{"formula": "Na2PbI4", "sg": "Cmmm", "case": "Na on Pb's site, in the growth that favours it most", "xc": "r2SCAN+rVV10 with HSE06 band edges", "remark": "further charges may be stable", "formation energy with Fermi level at valence band top (charge -1) [eV]": 2.22}
{"formula": "Al₂Ca₄O₁₁Si₂", "sg": "C2, no. 5", "case": "Al_Si defect, in the growth environment that most promotes this defect", "xc": "r2SCAN with HSE06 band edges", "remark": "further charges may be stable", "formation energy with Fermi level at valence band top (charge +1) [eV]": 1.50, "formation energy with Fermi level at valence band top (charge 0) [eV]": 1.23, "formation energy with Fermi level at valence band top (charge -1) [eV]": 2.32}
{"formula": "La₂O₅Pd₂", "sg": "P4₂/m, no. 84", "case": "F_O defect, 2e site at (0, 0, 0.25), most favorable growth conditions for the defect", "xc": "r2SCAN with HSE06 band edges", "remark": "further charges may be stable", "formation energy with Fermi level at valence band top (charge +1) [eV]": -0.87}
{"formula": "Cd₄S₂SeTe", "sg": "I4̄2m, no. 121", "case": "S_Te defect, in the growth environment that most promotes this defect", "xc": "r2SCAN+rVV10 with HSE06 band edges", "formation energy with Fermi level at valence band top (charge +2) [eV]": 0.88, "formation energy with Fermi level at valence band top (charge 0) [eV]": -0.10}